Computed values

Formula, Case, Method, Remark, Result
wurtzite Ga0.75Sc0.25N with Y on 4.17% of the cation sites, "stress-free, one quasi-random Ga34Sc12Y2N48 cell, single domain", r²SCAN+rVV10, not checked against measurements, "piezoelectric stress coefficient e33 1.71 C m⁻²; piezoelectric stress coefficient e31 -0.54 C m⁻²; piezoelectric stress coefficient e15 -0.29 C m⁻²; effective piezoelectric stress coefficient e31,f of a clamped film -1.39 C m⁻²"
"GaN (wurtzite, compensated vacancies, cation sites 4.17% vacant, N sites 4.17% vacant)", "variable-cell relaxation to zero stress, Ga₄₆N₄₆ supercell, single-domain state", r²SCAN, not checked against measurements, "piezoelectric stress coefficient e33 0.53 C m⁻²; piezoelectric stress coefficient e31 -0.67 C m⁻²; piezoelectric stress coefficient e15 -0.27 C m⁻²; effective piezoelectric stress coefficient e31,f of a clamped film -0.80 C m⁻²"
Mg-Si co-doped wurtzite AlN with 16.7% Mg and 16.7% Si on the cation sites, "(0001) growth plane, -2% biaxial strain, one quasi-random Al₃₂Mg₈Si₈N₄₈ simulation cell, free of domain walls", r²SCAN+rVV10, not checked against measurements, "piezoelectric stress coefficient e33 1.09 C m⁻²; piezoelectric stress coefficient e31 -0.70 C m⁻²; piezoelectric stress coefficient e15 -0.46 C m⁻²; effective piezoelectric stress coefficient e31,f of a clamped film -0.99 C m⁻²"
polar orthorhombic (Pca21) HfO2 with Sm on 18.8% of the cation sites and compensating vacancies on 4.69% of the O sites, "stress-free, one quasi-random Hf26Sm6O61 cell, single domain, axis 1 the long one and 3 along the polarization as counted from fluorite", DFT-LDA, not checked against measurements; the polar phase is strongly distorted, piezoelectric stress coefficient e33 -0.77 C m⁻²; piezoelectric stress coefficient e31 0.04 C m⁻²; piezoelectric stress coefficient e32 -0.20 C m⁻²; piezoelectric stress coefficient e15 0.22 C m⁻²; piezoelectric stress coefficient e24 0.59 C m⁻²
wurtzite ZnO with Mg on 50% of the cation sites, "(0001) film at -2% biaxial strain, one quasi-random Zn24Mg24O48 cell, single domain", r²SCAN, not checked against measurements, "piezoelectric stress coefficient e33 1.16 C m⁻²; piezoelectric stress coefficient e31 -0.71 C m⁻²; piezoelectric stress coefficient e15 -0.55 C m⁻²; effective piezoelectric stress coefficient e31,f of a clamped film -1.25 C m⁻²"
wurtzite Al0.75Sc0.25N with In on 8.33% of the cation sites, "stress-free, one quasi-random Al32Sc12In4N48 cell, single domain", HSE, not checked against measurements, "piezoelectric stress coefficient e33 2.07 C m⁻²; piezoelectric stress coefficient e31 -0.67 C m⁻²; piezoelectric stress coefficient e15 -0.29 C m⁻²; effective piezoelectric stress coefficient e31,f of a clamped film -1.72 C m⁻²"
Mg-Ti co-doped wurtzite GaN with 4.17% Mg and 4.17% Ti on the cation sites, "zero stress, one Ga₄₄Mg₂Ti₂N₄₈ special quasirandom structure (SQS), single-domain", DFT-LDA, not checked against measurements, "piezoelectric stress coefficient e33 0.89 C m⁻²; piezoelectric stress coefficient e31 -0.45 C m⁻²; piezoelectric stress coefficient e15 -0.30 C m⁻²; effective piezoelectric stress coefficient e31,f of a clamped film -0.70 C m⁻²"
wurtzite AlN with Zn on 8.33% of the cation sites and Ge on 8.33% of the cation sites, "stress-free, one quasi-random Al40Zn4Ge4N48 cell, single domain", r²SCAN+rVV10, not checked against measurements, "piezoelectric stress coefficient e33 1.37 C m⁻²; piezoelectric stress coefficient e31 -0.56 C m⁻²; piezoelectric stress coefficient e15 -0.32 C m⁻²; effective piezoelectric stress coefficient e31,f of a clamped film -0.94 C m⁻²"
polar orthorhombic ZrO₂ (space group 29) with cation-site Sr at 3.12% and compensating O vacancies on 1.56% of the O sublattice, "(001) film, +2% biaxial strain, Zr₃₁SrO₆₃ SQS cell, single domain, axis 1 = long axis, axis 3 ∥ P (fluorite reference)", r²SCAN+rVV10, not checked against measurements, piezoelectric stress coefficient e33 -2.18 C m⁻²; piezoelectric stress coefficient e31 -2.86 C m⁻²; piezoelectric stress coefficient e32 -2.29 C m⁻²; piezoelectric stress coefficient e15 -0.55 C m⁻²; piezoelectric stress coefficient e24 0.49 C m⁻²
polar orthorhombic (Pca21) Hf0.5Zr0.5O2 with Mo on 12.5% of the cation sites and compensating vacancies on 6.25% of the cation sites, "stress-free, one quasi-random Zr14Hf12Mo4O64 cell, single domain, axis 1 the long one and 3 along the polarization as counted from fluorite", r²SCAN, not checked against measurements; the polar phase is strongly distorted; functionals disagree widely, piezoelectric stress coefficient e33 -1.26 C m⁻²
B-La co-doped wurtzite AlN with 12.5% B and 12.5% La on the cation sites, "zero stress, one Al₃₆B₆La₆N₄₈ special quasirandom structure (SQS), single-domain", r²SCAN+rVV10, not checked against measurements, "piezoelectric stress coefficient e33 1.65 C m⁻²; piezoelectric stress coefficient e31 -0.13 C m⁻²; piezoelectric stress coefficient e15 -0.71 C m⁻²; effective piezoelectric stress coefficient e31,f of a clamped film -0.76 C m⁻²"
polar orthorhombic (Pca21) HfO2 with Si on 6.25% of the cation sites, "(111) film at -1% biaxial strain, one quasi-random Hf30Si2O64 cell, single domain, axis 1 the long one and 3 along the polarization as counted from fluorite", r²SCAN, not checked against measurements; the polar phase is strongly distorted, piezoelectric stress coefficient e33 -1.71 C m⁻²; piezoelectric stress coefficient e31 -2.23 C m⁻²; piezoelectric stress coefficient e32 -1.32 C m⁻²; piezoelectric stress coefficient e15 -0.47 C m⁻²; piezoelectric stress coefficient e24 0.86 C m⁻²
polar orthorhombic ZrO₂ (space group 29) with cation-site Gd at 6.25% and compensating O vacancies on 1.56% of the O sublattice, "(001) film, +2% biaxial strain, Zr₃₀Gd₂O₆₃ SQS cell, single domain, axis 1 = long axis, axis 3 ∥ P (fluorite reference)", r²SCAN+rVV10, not checked against measurements, piezoelectric stress coefficient e33 -1.90 C m⁻²; piezoelectric stress coefficient e31 -2.32 C m⁻²; piezoelectric stress coefficient e32 -1.92 C m⁻²; piezoelectric stress coefficient e15 -0.34 C m⁻²; piezoelectric stress coefficient e24 0.67 C m⁻²
Zn-Mo co-doped wurtzite AlN with 25% Zn and 8.33% Mo on the cation sites, "zero stress, one Al₃₂Zn₁₂Mo₄N₄₈ special quasirandom structure (SQS), single-domain", HSE, not checked against measurements, "piezoelectric stress coefficient e33 1.25 C m⁻²; piezoelectric stress coefficient e31 -0.35 C m⁻²; piezoelectric stress coefficient e15 -0.22 C m⁻²; effective piezoelectric stress coefficient e31,f of a clamped film -0.76 C m⁻²"
wz-GaN alloyed with As at an anion fraction of 8.33%, "variable-cell relaxation to zero stress, Ga₄₈N₄₄As₄ supercell, single-domain state", DFT-LDA, not checked against measurements, "piezoelectric stress coefficient e33 0.80 C m⁻²; piezoelectric stress coefficient e31 -0.37 C m⁻²; piezoelectric stress coefficient e15 -0.26 C m⁻²; effective piezoelectric stress coefficient e31,f of a clamped film -0.56 C m⁻²"
"polar orthorhombic (Pca21) ZrO2 with Gd on 12.5% of the cation sites, Si on 6.25% of the cation sites and compensating vacancies on 3.12% of the O sites", "stress-free, one quasi-random Zr26Gd4Si2O62 cell, single domain, axis 1 the long one and 3 along the polarization as counted from fluorite", r²SCAN+rVV10, not checked against measurements; the polar phase is strongly distorted; functionals disagree widely, piezoelectric stress coefficient e33 -0.50 C m⁻²
polar orthorhombic HfO₂ (space group 29) with cation-site Al at 12.5% and compensating O vacancies on 3.12% of the O sublattice, "(001) film, -2% biaxial strain, Hf₂₈Al₄O₆₂ SQS cell, single domain, axis 1 = long axis, axis 3 ∥ P (fluorite reference)", r²SCAN, not checked against measurements; a more distorted form of the stress-free polar phase is lower, piezoelectric stress coefficient e33 -1.62 C m⁻²; piezoelectric stress coefficient e31 -1.61 C m⁻²; piezoelectric stress coefficient e32 -1.59 C m⁻²; piezoelectric stress coefficient e15 -0.12 C m⁻²; piezoelectric stress coefficient e24 0.53 C m⁻²
wurtzite AlN:Sc with 33.3% cation substitution and Sc columns running along the c axis, "variable-cell relaxation to zero stress, Al₃₂Sc₁₆N₄₈ supercell, single-domain state", r²SCAN+rVV10, -, "piezoelectric stress coefficient e33 2.41 C m⁻²; piezoelectric stress coefficient e31 -0.75 C m⁻²; piezoelectric stress coefficient e15 -0.26 C m⁻²; effective piezoelectric stress coefficient e31,f of a clamped film -2.15 C m⁻²"
wurtzite GaN with 16.7% Y on the cation sublattice, "(0001) growth plane, +3% biaxial strain, one quasi-random Ga₄₀Y₈N₄₈ simulation cell, free of domain walls", r²SCAN, not checked against measurements, "piezoelectric stress coefficient e33 1.80 C m⁻²; piezoelectric stress coefficient e31 -0.30 C m⁻²; piezoelectric stress coefficient e15 -0.14 C m⁻²; effective piezoelectric stress coefficient e31,f of a clamped film -1.00 C m⁻²"
polar orthorhombic Hf₀.₇₅Zr₀.₂₅O₂ (space group 29) with cation-site Sr at 6.25% and compensating O vacancies on 3.12% of the O sublattice, "at zero stress, single quasirandom Hf₂₃Zr₇Sr₂O₆₂ supercell without domain walls, tensor axes: 1 long axis, 3 along P (P = 0 in fluorite)", HSE, not checked against measurements, piezoelectric stress coefficient e33 -1.22 C m⁻²; piezoelectric stress coefficient e31 -1.51 C m⁻²; piezoelectric stress coefficient e32 -1.65 C m⁻²; piezoelectric stress coefficient e15 -0.41 C m⁻²; piezoelectric stress coefficient e24 0.42 C m⁻²
polar Pca2₁ phase of ZrO₂ with 3.12 cat.% Ge, "at zero stress, single quasirandom Zr₃₁GeO₆₄ supercell without domain walls, tensor axes: 1 long axis, 3 along P (P = 0 in fluorite)", r²SCAN, not checked against measurements, piezoelectric stress coefficient e33 -1.58 C m⁻²; piezoelectric stress coefficient e31 -2.22 C m⁻²; piezoelectric stress coefficient e32 -1.96 C m⁻²; piezoelectric stress coefficient e15 -0.38 C m⁻²; piezoelectric stress coefficient e24 0.87 C m⁻²
polar orthorhombic (Pca21) HfO₂ with La on 6.25% of the cation sites and Ta on 6.25% of the cation sites, "at zero stress, single quasirandom Hf₂₈La₂Ta₂O₆₄ supercell without domain walls, tensor axes: 1 long axis, 3 along P (P = 0 in fluorite)", HSE, not checked against measurements, piezoelectric stress coefficient e33 -1.45 C m⁻²; piezoelectric stress coefficient e31 -2.22 C m⁻²; piezoelectric stress coefficient e32 -1.45 C m⁻²; piezoelectric stress coefficient e15 -0.35 C m⁻²; piezoelectric stress coefficient e24 0.55 C m⁻²
ferroelectric Pca21-phase Hf₀.₂₅Zr₀.₇₅O₂ with uncompensated V_O (1.56% of O sites), "at zero stress, single quasirandom Zr₂₄Hf₈O₆₃ supercell without domain walls, tensor axes: 1 long axis, 3 along P (P = 0 in fluorite)", r²SCAN, not checked against measurements, piezoelectric stress coefficient e33 -1.60 C m⁻²; piezoelectric stress coefficient e31 -1.78 C m⁻²; piezoelectric stress coefficient e32 -1.74 C m⁻²; piezoelectric stress coefficient e15 -0.27 C m⁻²; piezoelectric stress coefficient e24 0.70 C m⁻²
polar orthorhombic (Pca21) Hf0.5Zr0.5O2 with N on 3.12% of the anion sites and compensating vacancies on 1.56% of the O sites, "(001) film at 0% biaxial strain, one quasi-random Hf16Zr16O61N2 cell, single domain, axis 1 the long one and 3 along the polarization as counted from fluorite", r²SCAN+rVV10, not checked against measurements, piezoelectric stress coefficient e33 -1.16 C m⁻²; piezoelectric stress coefficient e31 -1.31 C m⁻²; piezoelectric stress coefficient e32 -1.45 C m⁻²; piezoelectric stress coefficient e15 -0.17 C m⁻²; piezoelectric stress coefficient e24 0.66 C m⁻²
"polar orthorhombic (Pca21) HfO2 with Ce on 12.5% of the cation sites, with the dopants clustered on neighbouring sites", "stress-free, Hf28Ce4O64 cell, single domain, axis 1 the long one and 3 along the polarization as counted from fluorite", r²SCAN, not checked against measurements, piezoelectric stress coefficient e33 -1.42 C m⁻²; piezoelectric stress coefficient e31 -1.80 C m⁻²; piezoelectric stress coefficient e32 -1.45 C m⁻²; piezoelectric stress coefficient e15 -0.24 C m⁻²; piezoelectric stress coefficient e24 0.60 C m⁻²
polar orthorhombic HfO₂ (space group 29) with cation-site La at 12.5% and compensating O vacancies on 3.12% of the O sublattice, "at zero stress, single quasirandom Hf₂₈La₄O₆₂ supercell without domain walls, tensor axes: 1 long axis, 3 along P (P = 0 in fluorite)", GGA-PBEsol, not checked against measurements, piezoelectric stress coefficient e33 -0.27 C m⁻²; piezoelectric stress coefficient e31 -0.97 C m⁻²; piezoelectric stress coefficient e32 -1.07 C m⁻²; piezoelectric stress coefficient e15 -0.02 C m⁻²; piezoelectric stress coefficient e24 0.63 C m⁻²
polar orthorhombic Hf₀.₅Zr₀.₅O₂ (space group 29) with cation-site Y at 12.5% and compensating O vacancies on 3.12% of the O sublattice, "(001) film, +2% biaxial strain, Hf₁₄Zr₁₄Y₄O₆₂ SQS cell, single domain, axis 1 = long axis, axis 3 ∥ P (fluorite reference)", r²SCAN+rVV10, not checked against measurements, piezoelectric stress coefficient e33 -1.58 C m⁻²; piezoelectric stress coefficient e31 -1.94 C m⁻²; piezoelectric stress coefficient e32 -1.52 C m⁻²; piezoelectric stress coefficient e15 -0.25 C m⁻²; piezoelectric stress coefficient e24 0.48 C m⁻²
wurtzite GaN with La on 41.7% of the cation sites, "stress-free, one quasi-random Ga28La20N48 cell, single domain", DFT-LDA, not checked against measurements, "piezoelectric stress coefficient e33 1.34 C m⁻²; piezoelectric stress coefficient e31 -0.92 C m⁻²; piezoelectric stress coefficient e15 -0.76 C m⁻²; effective piezoelectric stress coefficient e31,f of a clamped film -1.64 C m⁻²"
"wurtzite AlN doped with Hf (6.25% of cation sites), charge-compensated by cation vacancies (2.08% of cation sites)", "(0001) growth plane, +2% biaxial strain, one quasi-random Al₄₄Hf₃N₄₈ simulation cell, free of domain walls", GGA-PBEsol, not checked against measurements, "piezoelectric stress coefficient e33 2.38 C m⁻²; piezoelectric stress coefficient e31 -0.52 C m⁻²; piezoelectric stress coefficient e15 -0.21 C m⁻²; effective piezoelectric stress coefficient e31,f of a clamped film -1.59 C m⁻²"
polar orthorhombic Hf₀.₅Zr₀.₅O₂ (space group 29) with cation-site Ca at 6.25% and compensating O vacancies on 3.12% of the O sublattice, "(001) film, +2% biaxial strain, Hf₁₅Zr₁₅Ca₂O₆₂ SQS cell, single domain, axis 1 = long axis, axis 3 ∥ P (fluorite reference)", GGA-PBEsol, not checked against measurements, piezoelectric stress coefficient e33 -1.68 C m⁻²; piezoelectric stress coefficient e31 -2.23 C m⁻²; piezoelectric stress coefficient e32 -1.77 C m⁻²; piezoelectric stress coefficient e15 -0.48 C m⁻²; piezoelectric stress coefficient e24 0.44 C m⁻²
polar orthorhombic (Pca21) Hf0.5Zr0.5O2 with Mg on 3.12% of the cation sites and compensating vacancies on 1.56% of the O sites, "(001) film at +1% biaxial strain, one quasi-random Zr16Hf15MgO63 cell, single domain, axis 1 the long one and 3 along the polarization as counted from fluorite", DFT-LDA, not checked against measurements, piezoelectric stress coefficient e33 -1.73 C m⁻²; piezoelectric stress coefficient e31 -1.47 C m⁻²; piezoelectric stress coefficient e32 -1.53 C m⁻²; piezoelectric stress coefficient e15 -0.27 C m⁻²; piezoelectric stress coefficient e24 0.66 C m⁻²
wurtzite GaN with 20.8% Sc on the cation sublattice, "zero stress, one Ga₃₈Sc₁₀N₄₈ special quasirandom structure (SQS), single-domain", GGA-PBEsol, not checked against measurements, "piezoelectric stress coefficient e33 1.28 C m⁻²; piezoelectric stress coefficient e31 -0.49 C m⁻²; piezoelectric stress coefficient e15 -0.28 C m⁻²; effective piezoelectric stress coefficient e31,f of a clamped film -1.00 C m⁻²"